compound; space group; case; theory; remark; result
Al2GaInB2As6; Pm; -; GGA-PBEsol; -; E_f -0.06 eV/atom
ZnCdMgSe3; P3m1; -; HISS; -; "theoretical largest Eg near the Fermi energy 2.447 eV; theoretical electronic gap between occupied and empty levels 2.447 eV"
Al4In4As3Sb5; Fmm2; -; HSE; -; "theoretical largest Eg near the Fermi energy 0.931 eV; theoretical electronic gap between occupied and empty levels 0.931 eV"
CrFe4Rh; F-43m; Au substituting for Rh, 1 in 4; rMGGAC; -; "DOS within ~0.4 eV of EF 0.908 states/eV per atom; spin polarization P close to the Fermi level 21.39 %; max. atomic spin moment ms 3.102 Bohr magnetons"
CoAgCu5; R3m; -; MACE-MPA-0 (machine-learned potential); -; cell volume per atom 12.8 A^3/atom
MgAs2O6; P-31m; neutral As interstitial, 27-atom cell; HSE; -; "theoretical largest Eg near the Fermi energy 1.669 eV; theoretical electronic gap between occupied and empty levels 0.000 eV"
LaLi2KI6; R3; -; MACE-MPA-0 (machine-learned potential); -; E_f -1.52 eV/atom
Zn3Au2Y3; Cmcm; -; PET-OMAD-S (machine-learned potential); -; "arithmetic mean of the Voigt and Reuss shear moduli 23.25 GPa; Young's modulus (Voigt–Reuss–Hill average) 63.49 GPa; Poisson's ratio from the Hill-averaged bulk and shear moduli 0.365; polycrystalline longitudinal elastic wave velocity vl 3.571 km s⁻¹; S-wave velocity of the polycrystalline material 1.644 km s⁻¹; elastic Debye temperature θD 200.9 K"
Tl5AlGa3Hf3; F222; -; r²SCAN; -; E_f 0.03 eV/atom
HgCd2O3; R-3m; -; LDA; doubtful: it includes the strain energy of another functional's geometry; E_f -1.03 eV/atom
ScTe(1 1 0) surface; P4/nmm; thickness t = 8.4 Å; GGA-PBEsol; -; DOS within ~0.2 eV of EF 0.625 states/eV per atom
W3TaSe5Te3; P3m1; neutral vacancy on the tellurium sublattice (V_Te) (site 1 of 3), 48-site supercell, all Δμ = 0 relative to the elemental phases; HSE; doubtful: it includes the strain energy of another functional's geometry; defect formation energy 2.58 eV